Calculated properties

With B2GP-PLYP-D3(BJ)//ωB97X-D3(BJ), we obtain for the gas-phase dissociative ionization e⁻ + ZnMe2(PH3) → ZnMe(PH3)⁺ + CH3 + 2 e⁻ (remark: not checked against measurements) a thermochemical threshold energy at 0 K of 8.30 eV.
With r2SCAN + transition-state theory, we obtain for H_i in a-In-Ga-Zn-O (In:Ga:Zn = 5:1:6) (162-atom sample no. 2) (remark: a learned potential made the glass; not checked against measurements) a ratio of the proton's diffusivity to the deuteron's (at 100 °C) of 2.2, a ratio of the proton's diffusivity to the deuteron's (at 200 °C) of 1.7, a ratio of the proton's diffusivity to the deuteron's (at 300 °C) of 1.5 and a ratio of the proton's diffusivity to the deuteron's (at 400 °C) of 1.4.
Calculations on an O atom (of a hydroxyl; neighbours Ga at 1.90 Å (which has 4 O), Ga at 1.97 Å (6 O); H at 1.021 Å; 1.02 Å from the defect) at interstitial H (charge -1; as a hydroxyl; nearest metals Ga at 2.4 Å, Ga at 2.5 Å, Zn at 2.5 Å, Zn at 2.7 Å and In at 2.9 Å) in amorphous InGaZnO$_4$ with a low mass density of 5.53 g cm⁻³ with LAK on r2SCAN geometries (remark: such values missed their lab check; a learned potential made the glass; metals trap two of the electrons, and in HSE06 such forms are almost never as stable as charge +1; includes a lasting rearrangement of the glass) yield a quadrupole coupling C_Q of ¹⁷O of 6.87 MHz and a field-gradient asymmetry η of 0.20.
Calculations on the reaction Si-N + H2O → Si-OH + H-N of one molecule with one Si-N bond in silicon-rich hydrogenated amorphous silicon nitride (SiN:H) with 13% H (modelled as Si52N56H16) (at one 1.81 Å bond picked for a low product, with the attacked Si bonded to 1 H, 2 N and 1 Si, and the leaving N to 3 Si at angles of 107° and 133° to the bond) with rev-vdW-DF2 on r2SCAN+rVV10 geometries (remark: barely checked against measurements; the glass is a bond-switching model; probably about 0.2 eV too low, to judge by coupled cluster on molecules) yield an activation barrier (from the molecule's lowest state beside the bond) of 1.06 eV.
Calculations on Ga-substituted wurtzite Al$_{0.67}$Sc$_{0.33}$N (16.7% cation-site substitution) ((0001) film at -3% biaxial strain, one quasi-random Al24Sc16Ga8N48 cell, uniform polarization reversal through the layered hexagonal structure) with r2SCAN+rVV10 yield a volume per cation site (at the transition state) of 20.96 Å³, a c/a ratio (at the transition state) of 1.517 and a calculated band gap (at the transition state) of 2.30 eV.
Calculations on 1/2[110](001) slip in cubic Ni$_3$Si [Pm$\bar{3}$m] (between atomic planes 1.73 Å apart) with r2SCAN (remark: not checked against measurements) yield a greatest restoring stress (relaxed only along the normal) of 18.88 GPa.
With r2SCAN, we obtain for a Ga atom (bonded to 4 O; 3.93 Å from the defect) at interstitial H (charge -1; as a hydroxyl; nearest metals Ga at 2.6 Å, Ga at 2.6 Å, Ga at 2.7 Å, Ga at 2.8 Å and Ga at 2.8 Å) in indium gallium oxide (amorphous, 1 In per 5 Ga) (remark: such values missed their lab check; a learned potential made the glass; metals trap two of the electrons, and in HSE06 such forms are almost never as stable as charge +1; includes a lasting rearrangement of the glass) a quadrupole coupling C_Q of ⁷¹Ga of -15.3 MHz and a field-gradient asymmetry η of 0.69.
Calculations on CF3COOH adsorbed on diamond(100)-(2×1), with one H on each dimer atom (coverage 0.99 per nm², intact) with RPBE-D3//r2SCAN+rVV10 (remark: not checked against measurements) yield an adsorption energy (negative if bound) of -0.26 eV.
With HSE06 (relaxed in HSE06), we obtain for interstitial F in amorphous Ga-Zn oxide (Ga:Zn = 2:1) (at a site where it rests at charge -1 as a fluoride ion, with F bonded to Ga at 1.84 Å, Ga at 2.22 Å, Fermi level at the conduction band minimum, against ½F2) (remark: a learned potential made the glass; not checked against measurements; one site in one model) a formation energy (charge -1) of -3.39 eV.
Calculations on the reaction SiH2Cl* → SiH2* + Cl* (further dissociation; following SiH2Cl2 → SiH2Cl* + Cl*; the grafted Si is bonded to three Cu of the surface) on bare Cu(111) surface (0.88 nm² cell) with rev-vdW-DF2//r2SCAN+rVV10 (remark: not checked against measurements) yield a reaction energy of 0.17 eV.
Calculations on an In atom (bonded to 6 O; 2.81 Å from the defect) at an O vacancy holding two H (charge +2; as one H on metal and a hydroxyl; the missing O was bonded to 2 In and 2 Zn; nearest metals Zn at 2.0 Å, In at 2.1 Å, In at 2.6 Å, Zn at 3.0 Å and Zn at 3.0 Å) in indium zinc oxide (amorphous, 1 In per 2 Zn) with r2SCAN (remark: not checked against measurements; a learned potential made the glass; without the cell's charged background, about 0.2 eV higher per unit of positive charge; with the core hole its sign may differ) yield an initial-state In 1s binding-energy shift (relative to its element's mean in the defect-free film) of 0.02 eV and an initial-state In 1s binding-energy shift (relative to the same atom without the defect) of 0.32 eV.
Calculations on the reaction RhCl3* + BH2* → RhCl2* + BH2Cl* on Rh(111) with harmonic transition-state theory on optB88-vdW//rev-vdW-DF2 (remark: the same calculation in rev-vdW-DF2 missed its lab check on barriers) yield a log10 of the forward rate constant in s⁻¹ (200 °C, per site at unit coverages) of 6.8, a log10 of the forward rate constant in s⁻¹ (300 °C, per site at unit coverages) of 7.7, a log10 of the forward rate constant in s⁻¹ (400 °C, per site at unit coverages) of 8.3 and a log10 of the backward rate constant in s⁻¹ (300 °C, per site at unit coverages) of 9.6.
Calculations on a Si dangling bond (backed by two Si and one O) with B in place of the Si near the interface of HfO2/SiO2 on Si(001) (0.6 Å into the Si from interface 1, the upper (001) face of Si against SiO2) with HSE06 (remark: one site in one model; shallow levels aren't counted) yield a stable charge across the gap of Si of 0.00 e.
With one-shot HSE06 on r2SCAN+rVV10 orbitals and geometries, we obtain for a vacuum-separated ZrO$_2$ ($\bar{1}$11) slab containing 6 cation layers and constructed from the monoclinic structure (space group P21/c) (bare, doped with 2 Gd for Zr and 1 O vacancy per 44 Å² cell, dopants in the second cation layer) (remark: not checked against measurements) a solution energy (taking up bixbyite Gd2O3 and giving off monoclinic ZrO2) of 0.341 eV per Gd.
Calculations on vapor-phase BH$_3$ addition to MoOCl$_4$ producing MoH(BH$_2$O)Cl$_4$ with transition-state theory with Eckart tunneling on CCSD(T)//ωB97X-D3(BJ) (remark: not checked against measurements; one step's saddle wasn't found in DFT; may be far slower at low pressure; its basis overbinds saddles with such heavy atoms, so the barrier is probably too low) yield a log10 of the rate constant in cm³ molecule⁻¹ s⁻¹ (100 °C, high-pressure limit) of -15.2, a log10 of the rate constant in cm³ molecule⁻¹ s⁻¹ (200 °C, high-pressure limit) of -14.7, a log10 of the rate constant in cm³ molecule⁻¹ s⁻¹ (300 °C, high-pressure limit) of -14.3 and a log10 of the rate constant in cm³ molecule⁻¹ s⁻¹ (400 °C, high-pressure limit) of -14.1.
Calculations on the reaction cyclo[C(CH3)(NCH3)N(CH3)Si]* → SiN(C(CH3)(NCH3))(CH3)* on Ir(111) with rev-vdW-DF2 yield a C-Si distance in the transition state (breaking bond) of 2.76 Å, a magnitude of the transition state's imaginary frequency (rigid slab) of 44 cm-1, a net Bader charge on the adsorbate in the transition state of 0.64 e and a zero-point correction to the forward barrier of -0.03 eV.
With r2SCAN+rVV10, we obtain for the removal of one surface atom as SiF3(g) on initially bare Si0.5Ge0.5(100), with buckled dimers (p(2×2)), after adsorbing 4.9 HF per nm² (1.23 nm² cell) (remark: not checked against measurements; a rebuilt layer, which a real surface needn't reach; an upper bound; one random arrangement of the alloy) a removal energy (at the easiest site found, with any ligands taken from the surface) of 3.26 eV.
Calculations on the aqueous cleavage of the Si-N bond of Si(OH)3-NH2 (a cluster model of silicon nitride) by F⁻ (2 further explicit waters, etchant at 1 mol/L, an alternative to the lowest path found, associative path) with LC-ωPBE-D3(BJ)/SMD//B3LYP-D4 (remark: this method missed its lab check; ωB97M-V's Si-N barriers are far below those from measured etch rates) yield a Gibbs energy barrier at 25 °C (largest rise from the reactants or any minimum reached first) of 41.6 kJ/mol.
With optB88-vdW//rev-vdW-DF2, we obtain for CH$_2$CO_ads on molybdenum (111) (remark: the same calculation in rev-vdW-DF2 missed its lab check) an adsorption energy (negative if bound) of -2.69 eV and a formation energy (against CH4(g), H2O(g) and H2(g)) of 1.09 eV.
Calculations on CCHCC* dissociation into CHC* and C2* on Co(0001) with harmonic transition-state theory on r2SCAN+rVV10//rev-vdW-DF2 (remark: the same calculation in rev-vdW-DF2 missed its lab check on barriers; its magnetic state may differ from rev-vdW-DF2's) yield a log10 of the forward rate constant in s⁻¹ (200 °C) of 1.2, a log10 of the forward rate constant in s⁻¹ (300 °C) of 3.4, a log10 of the forward rate constant in s⁻¹ (400 °C) of 4.9 and a log10 of the backward rate constant in s⁻¹ (300 °C, per site at unit coverages) of 3.3.
With HSE06 ΔSCF on r2SCAN geometries, we obtain for a Ga atom (neighbours O at 1.87, 1.88 and 1.97 Å; H at 1.57 Å; nearest metal Ga at 3.07 Å; 1.57 Å from the defect) at interstitial H (charge -1; as H on metal; nearest metals Ga at 1.6 Å, Ga at 2.2 Å, Ga at 2.5 Å, Ga at 2.6 Å and Ga at 3.2 Å) in amorphous Ga$_2$O$_3$ (remark: not checked against measurements; a learned potential made the glass; usually not the lowest form at this charge; includes a lasting rearrangement of the glass; without the cell's charged background, about 0.2 eV higher per unit of positive charge) a core-level Ga 2p binding-energy shift (relative to its element's mean in the defect-free film) of 0.11 eV.
With ωB97M-V//ωB97X-D3(BJ), we obtain for the gas-phase dissociative electron attachment e⁻ + As(iPr)Cl2 → As(iPr)Cl + Cl⁻ (remark: not checked against measurements) a thermochemical threshold energy at 0 K of -0.25 eV.
With r2SCAN, we obtain for 6.25 cat.% Sc-doped tetragonal HfO$_2$ (P42/nmc) with 1.56% compensating plus 3.12% uncompensated vacancies on the O sites (stress-free, one quasi-random Hf30Sc2O61 cell) (remark: not checked against measurements; the tetragonal cell is distorted, and is tetragonal only on average) a shortest edge of the pseudocubic cell of 5.054 Å, a middle edge of the pseudocubic cell of 5.092 Å and a longest edge of the pseudocubic cell of 5.157 Å.
With r2SCAN+rVV10, we obtain for an inhibitor layer of ethanol (bound by EtOH → C2H5O* + ½ H2) on bare W(110) surface (1.48 nm² cell, 0.7 molecules per nm²) a fraction of the surface covered by the molecules' van der Waals spheres of 0.12, a diameter of the widest opening of 10.1 Å and a mean height of the molecules' top atoms above the surface of 4.6 Å.